Computed values

Formula	Theory	Interface energy [J/m2]
gallium nitride (0001) covered by holmium	r²SCAN	-2.50
4H-SiC (0001) covered by TiFe₂	r²SCAN	1.65